Task: estimate the ωB97M-V/SMD//B3LYP-D4 result for the aqueous cleavage of the Si-O bond of SiF3-OAl(OH)3⁻ (a cluster model of a silicate of Al) by HF2⁻ (3 further explicit waters, etchant at 1 mol/L, associative path) (remark: this method missed its lab check; continuum solvation is poor at so high a charge; includes the metal's uptake of water; the metal may hold too few waters; forms with a further bridge, which can be much lower, were left out).
Answer: Eel(reactant complex) − Eel(separated reactants) -52.5 kJ/mol, electronic energy of transition state 1 (silicon–fluorine bond formation) referenced to the infinitely separated reactants -45.6 kJ/mol, electronic energy of adduct IM1 with respect to the separated reactants -79.1 kJ/mol, TS2 electronic energy relative to separated reactants (Si-O bond forming, H transfer) -52.6 kJ/mol, electronic energy of the second intermediate (adduct) relative to the isolated reactants -97.0 kJ/mol and electronic energy of the third saddle point (H transfer) relative to the separated-reactant limit -68.4 kJ/mol

Q: What does ωB97M-V/SMD//B3LYP-D4 give for the aqueous cleavage of the Si-N bond of Si(NH2)2(OH)-N(SiH3)2 (a cluster model of silicon nitride) by OH⁻ with N(CH3)4⁺ (3 further explicit waters, etchant at 1 mol/L, its parts already together, associative path) (remark: this method missed its lab check)?
A: The Eel(reactant complex) − Eel(separated reactants) is -83.6 kJ/mol, the electronic energy of the first saddle point (Si–O bond making with H transfer) relative to the separated-reactant asymptote is -26.8 kJ/mol, the electronic energy of the adduct intermediate relative to the separated reactants is -74.5 kJ/mol, the electronic energy of the second transition state (Si–N bond breaking with hydrogen transfer) with respect to the isolated reactants is -35.5 kJ/mol and the E_elec(PC) rel. to isolated reactants is -96.6 kJ/mol.

Q: What does ωB97M-V/SMD//B3LYP-D4 give for the breaking of the Si–N bond by an aqueous H2PO4⁻ ion in a Si(OSiH3)3-NHSiH3 cluster representing silicon oxynitride (with 3 extra explicit water molecules and 1 M etchant, via an associative route) (remark: this method missed its lab check)?
A: The Eel(reactant complex) − Eel(separated reactants) is -33.4 kJ/mol, the electronic energy of transition state 1 (silicon–oxygen bond formation) referenced to the infinitely separated reactants is -33.9 kJ/mol, the electronic energy of adduct IM1 with respect to the separated reactants is -46.9 kJ/mol, the electronic energy of the second saddle point (2 H transferred) relative to the separated-reactant asymptote is -9.2 kJ/mol, the electronic energy of the second intermediate (adduct) relative to the isolated reactants is -67.0 kJ/mol and the electronic energy of TS3 (Si-N bond cleavage) relative to the separated reactants is -50.6 kJ/mol.

Q: What does ωB97M-V/SMD//B3LYP-D4 give for aqueous-phase Sn–O bond cleavage of Sn(OH)3–OZn(OH)(H2O)2 by the HF2⁻ anion (IGZO/ITO-type cluster model of an oxide of In, Ga, Zn or Sn) (3 additional explicit water molecules, 1 M etchant, pathway in which the metal first binds the incoming group) (remark: this method missed its lab check; includes the metal's uptake of water; the metal may hold too few waters; forms with a further bridge, which can be much lower, were left out)?
A: The Eel(reactant complex) − Eel(separated reactants) is -181.7 kJ/mol.

Task: estimate the ωB97M-V/SMD//B3LYP-D4 result for the aqueous cleavage of the Ta-O bond of TaO(OH)2-OTaO(OH)2 (a cluster model of Ta2O5) by HF2⁻ (2 further explicit waters, etchant at 1 mol/L, a path on which the metal first binds the new group) (remark: this method missed its lab check; includes the metal's uptake of water; the metal may hold too few waters; forms with a further bridge, which can be much lower, were left out).
Answer: Eel(reactant complex) − Eel(separated reactants) -101.2 kJ/mol, electronic energy of the first saddle point (Ta–F bond making with H transfer) relative to the separated-reactant asymptote -109.9 kJ/mol, Eel(INT1, bond intact, new non-water group on the metal) − Eel(separated reactants) -162.7 kJ/mol, electronic energy of TS2 (Ta–F bond formation) relative to separated reactants -159.5 kJ/mol, electronic energy of IM2 (uncleaved, with a new non-water group attached to the metal) relative to the sum of the isolated reactant energies -232.0 kJ/mol and electronic energy of TS3 (Ta-O bond cleavage) relative to the separated reactants -164.0 kJ/mol

Q: What does ωB97M-V/SMD//B3LYP-D4 give for the cleavage of the Ga–As bond by HCl in water for the Ga(OH)2(H2O)-AsH2 cluster model of GaAs (microsolvated by 3 additional H2O, c(preassociated etchant) = 1 mol/L, entering ligand first adds to the metal center) (remark: this method missed its lab check; includes the metal's uptake of water; the metal may hold too few waters)?
A: The Eel(reactant complex) − Eel(separated reactants) is -102.3 kJ/mol, the electronic energy of transition state 1 (gallium–chlorine bond formation) referenced to the infinitely separated reactants is -80.2 kJ/mol, the Eel(INT1, bond intact, new non-water group on the metal) − Eel(separated reactants) is -113.9 kJ/mol, the electronic energy of TS2 (H transfer) relative to the separated reactants is -29.7 kJ/mol, the electronic energy of IM2 (uncleaved, with a new non-water group attached to the metal) relative to the sum of the isolated reactant energies is -79.9 kJ/mol and the electronic energy of TS3 (Ga-As bond cleavage) relative to the separated reactants is -78.5 kJ/mol.

Q: What does ωB97M-V/SMD//B3LYP-D4 give for the cleavage of the Ga–O bond by HCl in water for the GaF2(H2O)-OGa(OH)2(H2O) cluster model of Ga2O3 (microsolvated by 3 additional H2O, c(preassociated etchant) = 1 mol/L, entering ligand first adds to the metal center) (remark: this method missed its lab check; includes the metal's uptake of water; the metal may hold too few waters; forms with a further bridge, which can be much lower, were left out)?
A: The Eel(reactant complex) − Eel(separated reactants) is -140.5 kJ/mol, the electronic energy of transition state 1 (gallium–chlorine bond formation) referenced to the infinitely separated reactants is -102.5 kJ/mol, the relative electronic energy of the intermediate with the bond uncleaved and a new ligand other than water at the metal center (separated reactants = 0) is -142.7 kJ/mol and the electronic energy of TS2 (Ga-O bond cleavage) relative to the separated reactants is -112.7 kJ/mol.

Q: What does ωB97M-V/SMD//B3LYP-D4 give for the oxidative attack of H2SO5 on the Si–Ge bond of the SiH(OH)2–GeH3 cluster model of SiGe in water (multi-step oxidation pathway, 3 extra explicit waters, 1 mol L⁻¹ pre-associated etchant) (remark: this method missed its lab check)?
A: The Eel(reactant complex) − Eel(separated reactants) is -43.6 kJ/mol, the electronic energy of the first saddle point (Si–O bond making with 2 H transfers) relative to the separated-reactant asymptote is 14.2 kJ/mol, the electronic energy of adduct IM1 with respect to the separated reactants is -20.3 kJ/mol, the electronic energy of TS2 (H transfer) relative to the separated reactants is -7.6 kJ/mol, the electronic energy of the second intermediate (adduct) relative to the isolated reactants is -9.4 kJ/mol and the electronic energy of the third transition state relative to the separated reactants (Ge-O forms, Si-Ge breaks, O-O breaks and H transfer) is 34.4 kJ/mol.

Task: estimate the ωB97M-V/SMD//B3LYP-D4 result for the cleavage of the Al–N bond by HCl in water for the Al(OH)2(H2O)-NHAl(OH)2(H2O) cluster model of AlN (1 M pre-complexed etchant, +3 explicit H2O, direct reaction, no adduct formed) (remark: this method missed its lab check; includes the metal's uptake of water; the metal may hold too few waters; forms with a further bridge, which can be much lower, were left out).
Answer: Eel(reactant complex) − Eel(separated reactants) -123.6 kJ/mol, electronic energy of the transition state relative to the separated reactants (Al-Cl forms and Al-N breaks) -51.4 kJ/mol and E_elec(PC) rel. to isolated reactants -153.3 kJ/mol

Q: What does ωB97M-V/SMD//B3LYP-D4 give for the aqueous cleavage of the Si-H bond of Si(OH)3-H by acid hydrolysis with H3O⁺ (3 further explicit waters, etchant at 1 mol/L, associative path) (remark: this method missed its lab check; probably too high, as the hydronium must stay beside the bond)?
A: The Eel(reactant complex) − Eel(separated reactants) is -39.6 kJ/mol, the electronic energy of the first saddle point (Si–O bond making with H transfer) relative to the separated-reactant asymptote is 7.0 kJ/mol, the electronic energy of adduct IM1 with respect to the separated reactants is -8.3 kJ/mol, the electronic energy of the second intermediate (adduct) relative to the isolated reactants is 2.7 kJ/mol and the electronic energy of the third transition state relative to the separated reactants (Si-H breaks and 2 H transfers) is 63.3 kJ/mol.

Q: What does ωB97M-V/SMD//B3LYP-D4 give for the aqueous cleavage of the Si-C bond of SiF3-C≡CH (a cluster model of a low-k film, as made or after a plasma) by acid hydrolysis with H3O⁺ (3 further explicit waters, etchant at 1 mol/L, associative path) (remark: this method missed its lab check; probably too high, as the hydronium must stay beside the bond)?
A: The Eel(reactant complex) − Eel(separated reactants) is -22.3 kJ/mol, the electronic energy of the first saddle point (Si–O bond making with 2 H transfers) relative to the separated-reactant asymptote is 30.2 kJ/mol, the electronic energy of the adduct intermediate relative to the separated reactants is -23.1 kJ/mol, the electronic energy of the second transition state (Si–C bond breaking with hydrogen transfer) with respect to the isolated reactants is 69.6 kJ/mol and the E_elec(PC) rel. to isolated reactants is -82.2 kJ/mol.